Computed values

* Y4CoAu3Pb4 in P-43m: r2SCAN meta-GGA bulk modulus 78 GPa
* TlO(OH) in R3m, (11-20) surface: r2SCAN+rVV10 ionization energy 6.3 eV
* Zn2PI in Pna21, (010) surface: r2SCAN+rVV10 surface energy 0.5 J/m2
* FeTiO3 in P-1: r2SCAN+U bulk modulus 185 GPa; vs measured: FeTiO3 (ilmenite, R-3): bulk modulus = 177 GPa (isothermal, K' fixed at 4, high-pressure X-ray diffraction)
* CuBeGaSeS2 in Cc, (13-3) surface: r2SCAN+rVV10 surface energy 0.6 J/m2
* Heusler LuCo2Sn: r2SCAN meta-GGA volume 16 Å³/atom
* Pr5In2As4 in I4/mmm, (001) surface: r2SCAN meta-GGA adsorption energy of whole H2 in r2SCAN -0.15 eV
* Rb2AlBO4 in F-43m: r2SCAN meta-GGA energy of formation -2.5 eV/atom
* CsZr9Se12 in P-62m: r2SCAN meta-GGA net moment 0.0 μB/atom
* Hf3CTe in Cmcm: r2SCAN meta-GGA bulk modulus 140 GPa
* RaBa(O2)2 in Pnma: r2SCAN+rVV10 energy of formation -2.1 eV/atom
* Sb2(PO4)2(P2O7) in P-3: r2SCAN+rVV10 shear modulus 50 GPa, Young's modulus 115 GPa
* Pt3AuBi5Te3 in P3m1: r2SCAN+D4 volume 27 Å³/atom
* LiCa2ICl4 in P-1: r2SCAN+rVV10 energy of formation -2.4 eV/atom
* GeSi in P-3m1: r2SCAN meta-GGA density 3.91 g/cm³, energy above competing phases 27 meV/atom, cohesive energy 4.25 eV/atom
* Hf3Co8Ni4 in Fm-3m: r2SCAN meta-GGA volume 13 Å³/atom